First-principles data

| formula | symmetry | theory | result | experiment |
|---|---|---|---|---|
| Cu2ZnGaSi2P3S3 | P31 | r2SCAN+rVV10 | crystallographic density D_x 3.85 g/cc; signed distance to the hull of all other phases (positive above) 26 meV/atom; energy of cohesion 4.06 eV/atom | - |
| GaVO3 | P-1 | r2SCAN+U | crystallographic density D_x 5.15 g/cc; signed distance to the hull of all other phases (positive above) 5 meV/atom | - |
| CuBe4O5 | P42/mmc | r2SCAN+U | crystallographic density D_x 3.94 g/cc; signed distance to the hull of all other phases (positive above) 23 meV/atom | - |
| Rb4Hf2(O2)F10 | Immm | r2SCAN+rVV10 | crystallographic density D_x 4.49 g/cc; signed distance to the hull of all other phases (positive above) 106 meV/atom; energy of cohesion 5.09 eV/atom | - |
| RhTe2 | C2/m | vdW-DF-cx | crystallographic density D_x 8.42 g/cc; signed distance to the hull of all other phases (positive above) -36 meV/atom; electronic density of states at the Fermi level N(E_F) 0.20 per eV per atom | RhTe2 (pyrite, Pa-3): density = 8.89 g/cm³ (polycrystal, X-ray density from lattice parameter) |
| Ta2NiRuB4 | Cm | r²SCAN | crystallographic density D_x 11.50 g/cc; energy of cohesion 6.98 eV/atom; electronic density of states at the Fermi level N(E_F) 0.428 per eV per atom | - |
| Hf3NbN4 | Cmmm | r²SCAN | crystallographic density D_x 12.45 g/cc; energy of cohesion 7.29 eV/atom; electronic density of states at the Fermi level N(E_F) 0.352 per eV per atom | - |
| ScSi3C3 | C2/m | r²SCAN | crystallographic density D_x 3.24 g/cc; signed distance to the hull of all other phases (positive above) 165 meV/atom; energy of cohesion 6.10 eV/atom; electronic density of states at the Fermi level N(E_F) 0.06 per eV per atom | - |